When O-doped Si (Fd-3m, 3.12 at.% substitutional O, 1.5×10²¹ cm⁻³) (periodic neutral dopants on C2v sites, pristine r2SCAN cell, no SOC) is calculated with LAK on r2SCAN geometries (remark: not checked against measurements; the host is distorted throughout the cell), the calculated average position of the impurity-derived gap band with respect to the valence band top is 0.98 eV, the calculated E_min − E_VBM for the impurity band in the gap is 0.78 eV, the calculated top of the impurity band in the band gap, measured from the valence band maximum is 1.32 eV, the fractional occupancy f of the in-gap impurity band is 0.0 %, the O-projected weight of the in-gap impurity band is 2 % and the in-gap IB weight on the NN atoms of O is 50 %.
When a Zn atom (neighbours O at 1.90, 2.03, 2.06 and 2.20 Å; H at 1.73 Å; nearest metal Zn at 2.93 Å; 1.73 Å from the defect) at interstitial H (charge -1; as H on metal; nearest metals Zn at 1.7 Å, Zn at 1.9 Å, In at 2.3 Å, Ga at 2.4 Å and Zn at 3.1 Å) in amorphous In-Ga-Zn oxide (In:Ga:Zn = 5:1:3) is calculated with r2SCAN meta-GGA (remark: such values missed their lab check; a learned potential made the glass; usually not the lowest form at this charge), the QCC C_Q for Zn-67 is 14.0 MHz and the EFG asymmetry parameter η is 0.67.
When an ordered monolayer of the thiol C10H5F17S (R-SH → RS* + H*, R = 1H,1H,2H,2H-perfluorodecyl, H* on a surface anion) on pristine (1-102) face of the α polymorph of Al2O3 (1-molecule cell, 2.05 molecules/nm²) is calculated with r2SCAN+rVV10 on rev-vdW-DF2 geometries (remark: this kind of calculation missed its lab check; such changes were mostly too negative), the vacuum level shift ΔE_vac on coating, excluding band bending is 0.06 eV.
We ran r2SCAN meta-GGA on an O atom (neighbours In at 2.05 Å (which has 4 O), In at 2.11 Å (6 O), In at 2.13 Å (4 O); 2.97 Å from the defect) at an O vacancy with one H 3.7 Å away (charge -1; as H on metal; the missing O was bonded to 2 In and 1 Ga; the metals nearest to the vacant site are In at 2.0 Å, In at 2.0 Å, In at 3.4 Å, In at 3.4 Å and In at 3.5 Å) in amorphous indium-gallium oxide (3:1 In:Ga) (remark: such values missed their lab check; a learned potential made the glass; metals trap two of the electrons, and in HSE06 such forms are almost never as stable as charge +1) and found that its ¹⁷O NMR quadrupolar coupling parameter C_Q is 5.28 MHz and its EFG asymmetry parameter η is 0.34.
We ran optB86b-vdW on r2SCAN geometries on vacancy-mediated migration of Mg in Ta2C in P-3m1 (on the Ta sublattice, in a pair with one Ta vacancy) (remark: not checked against measurements) and found that its impurity–vacancy binding energy (positive if attractive) is 0.81 eV.
When O vacancy with added S near the amorphous HfO2/amorphous In2O3 interface (z = 6.5 Å into amorphous In2O3, with z = 0 at interface 1) is calculated with HSE06 hybrid DFT (remark: one site in one model; the glass itself may hold the carrier; includes a wider rearrangement of the stack; this method missed its lab check), the ε(+3/+2) − E_VBM, a-In2O3 is 0.74 eV.
We ran r2SCAN-D4/SMD//B3LYP-D4 with no outer waters on the aqueous conversion of [Ba(C2H7O7P2)(H2O)6]⁺ (dodecahedral, singlet, ligand bound by 2 phosphoryl O, protonated at alcohol O and phosphoryl O ×3) to [Ba(C2H7O7P2)(H2O)7]⁺ (capped square antiprismatic, singlet, ligand bound by 1 alcohol OH and 1 phosphoryl O, protonated at coordinated alcohol O and phosphoryl O ×3) (balanced by liquid water; ligand, in any protonation state: 1-hydroxyethane-1,1-diphosphonate) (remark: not checked against measurements) and found that its standard ΔG at 25 °C is 20.5 kJ/mol.
When the ligand transfer F* + CH3COOH → CH3COO* + HF, which hands CH3COO to a top Hf atom (originally bonded to 5 F and 3 O) on m-HfO2(-111) fluorinated to 18.3 F per nm² (cell area 1.31 nm²) is calculated with ωB97M-V//r2SCAN+rVV10 (remark: r2SCAN+rVV10 missed its lab check on barriers; a lower path may exist; other bonds change too; the saddle may be that of another motion; the starting site has a lower form; the surface is metastable, as it has a lower form), the activation energy from the adsorbed state is 1.68 eV, the ETS relative to the separated reactants is 0.19 eV and the reverse reaction barrier with the products still adsorbed is 0.83 eV.